DFT results

crystal, symmetry, functional, result
CsCu2CoBr8, P-1, r2SCAN+U+rVV10, site moments (Cu) -0.54 μB; site moments (Co) 2.55 μB
FeInCrF6, C2, r2SCAN+U, site moments (Fe) 3.50 μB; site moments (Cr) 2.42 μB
Mn3FeN4, I-42m, r2SCAN, site moments (Fe) -2.85 μB; site moments (N) -0.13 μB
MnNp3N6, Cmc21, r2SCAN, site moments (Mn) 1.68 μB
Pb2NpTeO8, P21/c, r2SCAN, site moments (Np) 0.86 μB
EuPtSbO6, P-31c, r2SCAN, site moments (Eu) 6.05 μB; site moments (Pt) -0.04 μB; site moments (O) -0.03 μB
CrCo2GaC, P4/mmm, r2SCAN, site moments (Cr) 1.61 μB; site moments (Co) 0.96 μB; site moments (Ga) -0.09 μB; site moments (C) -0.10 μB
YbPu(BO3)2, R-3, r2SCAN+U, site moments (Yb) -0.71 μB; site moments (Pu) 4.25 μB
TiPdCuAu, I-4m2, r2SCAN, site moments (Ti) 0.46 μB; site moments (Cu) 0.04 μB
Na2CdRh2O6, C2/m, r2SCAN, site moments (Rh) 0.49 μB
NiPdPtZn, I-4m2, r2SCAN, site moments (Ni) 0.99 μB; site moments (Pd) 0.18 μB; site moments (Pt) 0.21 μB
MgV4S8, F-43m, r2SCAN, site moments (V) 1.40 μB
K2NpF6, Immm, r2SCAN+U, site moments (Np) 2.60 μB
NH4Fe(HCO2)Cl2, C2/c, r2SCAN+U+rVV10, site moments (Fe) 3.44 μB; site moments (Cl) 0.06 μB
Gd2PuO6, Immm, r2SCAN, site moments (Gd) 6.85 μB; site moments (Pu) 2.22 μB
BaLaPuO6, P-31c, r2SCAN, site moments (Pu) 1.16 μB; site moments (O) -0.06 μB
FeNi7Pd2, P2/m, r2SCAN, site moments (Fe) 3.17 μB; site moments (Pd) 0.22 μB
Fe2NiAl, P4/mmm, r2SCAN, site moments (Fe) 2.70 μB; site moments (Ni) 0.34 μB; site moments (Al) -0.11 μB
MnTi2(PO4)3, R-3c, r2SCAN+U, site moments (Mn) 4.36 μB; site moments (Ti) -0.37 μB
V5MoFe2, I4/mmm, r2SCAN, site moments (Mo) 0.43 μB; site moments (Fe) 2.20 μB
La2Mg6Ag3, P-62m, r2SCAN, site moments (La) 0.05 μB
NbFe4Ag, F-43m, r2SCAN, site moments (Nb) -1.15 μB; site moments (Fe) 2.58 μB
YScNpO6, P-31c, r2SCAN+U, site moments (Np) 1.05 μB; site moments (O) -0.05 μB
Ag2PdF7, C2/c, r2SCAN, site moments (Ag) 0.27 μB; site moments (Pd) 0.04 μB